crystal & space group & system & functional & remark & result \\
\hline
HfS$_4$SeSn$_2$Te & - & 2D sheet & DFT-PBEsol & - & density of states within about 0.4 eV of the Fermi level 0.164 states/eV per atom; energy of mixing from HfSn2S5Se and HfSn2Te5Se as such sheets 3.435 meV/atom \\
TaNb2N3 & P-6m2 & Ti substituting for Nb, 1 in 8 & PW91 & doubtful: the average over energy may be far from the value at the Fermi level itself, and can even change the other way & density of states within about 0.4 eV of the Fermi level 0.209 states/eV per atom \\
platinum palladium silicide PtPdSi & I$\bar{4}$m2, no. 119 & neutral palladium-on-platinum antisite, supercell size: 24 atoms & TPSS & - & density of states within about 0.4 eV of the Fermi level 0.423 states/eV per atom \\
TaNbRu$_2$ intermetallic & P4/mmm, no. 123 & hafnium on the tantalum site, 1/8 substitution & DFT-r2SCAN & - & density of states within about 0.4 eV of the Fermi level 0.782 states/eV per atom \\
rutile CrO$_2$ & - & iron on the chromium site, dopant: Fe, 25% & DFT-r2SCAN & - & density of states within about 0.4 eV of the Fermi level 0.304 states/eV per atom; spin polarisation near the Fermi level 54.75 %; net spin moment of the cell 7.993 μB; largest spin moment on one atom 2.168 μB \\
TaNbN2 & Pmm2 & C substituting for N (next to 4 Nb and 2 Ta), 25% C & DFT (LDA) & - & density of states within about 0.4 eV of the Fermi level 0.337 states/eV per atom \\
manganese iron titanium oxide MnFeTi$_2$O$_6$ & R3, no. 146 & cobalt on the manganese site, 1/4 substitution & DFT-r2SCAN & - & density of states within about 0.4 eV of the Fermi level 0.231 states/eV per atom; net spin moment of the cell 0.000 μB; largest spin moment on one atom 3.716 μB \\
Ta$_3$W$_3$Al$_2$ intermetallic & R32, no. 155 & silicon on the aluminum site, dopant: Si, 25% & SCAN & doubtful & density of states within about 0.4 eV of the Fermi level 0.583 states/eV per atom \\
Sn2Ge3 & Cm & - & DFT-PBEsol & - & density of states within about 0.4 eV of the Fermi level 0.082 states/eV per atom \\
C$_2$MoSi & P3m1, no. 156 & phosphorus on the carbon site (site 6 of 6), dopant: P, 16.7% & DFT-PBEsol & - & density of states within about 0.4 eV of the Fermi level 0.512 states/eV per atom \\
CHfNZr & R3m, no. 160 & - & DFT-PBE & - & density of states within about 0.4 eV of the Fermi level 0.243 states/eV per atom \\
ScTiFe2O6 & R3 & - & DFT-PBE & not the ground state; doubtful & density of states within about 0.4 eV of the Fermi level 0.397 states/eV per atom; spin polarisation near the Fermi level -92.55 % \\
As$_3$Ga$_2$In$_2$Sb & R3m, no. 160 & - & PBE+D3(BJ) & doubtful & density of states within about 0.4 eV of the Fermi level 0.045 states/eV per atom \\
TiAl$_3$ intermetallic & C2/m, no. 12 & - & DFT-PBE & - & density of states within about 0.4 eV of the Fermi level 0.596 states/eV per atom \\
tungsten niobium chromium nitride W$_2$NbCrN$_4$ & P3m1, no. 156 & - & DFT (LDA) & - & density of states within about 0.4 eV of the Fermi level 0.472 states/eV per atom \\
CoNiAg$_2$Cu$_4$ intermetallic & Pm, no. 6 & - & DFT-r2SCAN & - & density of states within about 0.4 eV of the Fermi level 0.511 states/eV per atom; spin polarisation near the Fermi level -40.55 %; largest spin moment on one atom 2.119 μB; energy of mixing from CoAgCu2 and NiAgCu2 in the P3m1 structure 0.594 meV/atom \\
Be$_5$Pd intermetallic & Cm, no. 8 & neutral carbon interstitial, biaxially strained by -0.5% in the (110) plane, cell of 36 atoms & DFT-PBE & - & density of states within about 0.4 eV of the Fermi level 0.143 states/eV per atom \\
CoPd$_2$Ni intermetallic & Pmm2, no. 25 & iron on the cobalt site, dopant: Fe, 12.5% & DFT-PBEsol & - & density of states within about 0.4 eV of the Fermi level 1.161 states/eV per atom; spin polarisation near the Fermi level -60.74 %; net spin moment of the cell 26.85 μB; largest spin moment on one atom 3.006 μB \\
α-SnO & P4/nmm & neutral Sn vacancy, under +0.5% of biaxial strain in the (001) plane, 32-atom cell & PBE+D3(BJ) & - & density of states within about 0.4 eV of the Fermi level 0.126 states/eV per atom \\
WMoRu6 & P-6m2 & Ag substituting for Ru (site 1 of 2), 5.56% Ag & DFT-PBEsol & - & density of states within about 0.4 eV of the Fermi level 0.884 states/eV per atom \\
tungsten molybdenum vanadium sulfide WMo$_2$VS$_8$ & Imm2, no. 44 & neutral sulfur-site vacancy (site 2 of 4), supercell size: 24 atoms & PBE+D3(BJ) & - & density of states within about 0.4 eV of the Fermi level 0.226 states/eV per atom; spin polarisation near the Fermi level -4.29 %; net spin moment of the cell 1.302 μB; largest spin moment on one atom 0.371 μB \\
As$_2$Ga$_2$InSb & P3m1, no. 156 & - & DFT-PBEsol & - & density of states within about 0.4 eV of the Fermi level 0.042 states/eV per atom \\
Hg$_3$IS & Pm$\bar{3}$m, no. 221 & - & DFT-PBE & doubtful & density of states within about 0.4 eV of the Fermi level 0.351 states/eV per atom \\
IrSi2 & Fm-3m & neutral N interstitial, 48-atom cell & DFT-r2SCAN & - & density of states within about 0.4 eV of the Fermi level 0.318 states/eV per atom \\